Computed values

When Mg_Ga near the interface of the Si3N4-capped polar faces of GaN (0.9 Å into the GaN from its (0001) gallium-face interface with Si3N4 (interface 1)) is calculated with HISS (remark: one site in one model; shallow levels aren't counted), the thermodynamically stable charge state for E_F at the GaN valence band maximum is 0.00 e and the thermodynamically stable charge state at E_F = E_CBM in GaN is -1 e.